DFT results

When ScTi2Sn (space group Cmcm, no. 63) is calculated with DFT-r2SCAN, the shear modulus is 53.5 GPa, the Young's modulus is 135 GPa, the Poisson ratio is 0.26, the density is 5.25 g/cm³, the hydrostatic bulk modulus is 92.9 GPa and the universal anisotropy index is 1.1.
We ran DFT-r2SCAN on Mo3Cr3B4 (space group Amm2) and found that its resistivity times mean free path along worst axis is 21.5 ×10⁻¹⁶ Ω m².
When PbCrSbO6 (space group P-31c, no. 163) is calculated with r²SCAN+U, the electron density of states mass is 0.25 m_e, the effective density of conduction states at 300 K is 3.1e+18 per cm³, the distance to the next conduction band of its spin is 1.23 eV, the hole mass is 5.5 m_e, the hole density of states mass is 5.8 m_e and the effective density of valence states at 300 K is 3.5e+20 per cm³.
When TaNbRuRh (space group I-4m2) is calculated with DFT-r2SCAN, the absorption of a small sphere in water (400 to 700 nm) is 8.4 μm²/μm³ and the absorption of a small sphere in water (700 to 1350 nm) is 5.8 μm²/μm³.